DFT results

Ba2Cl6Sr (P-62m) / PBEsol (remark: without LO-TO splitting) / maximum zone-center phonon frequency (no LO-TO splitting): 228 1/cm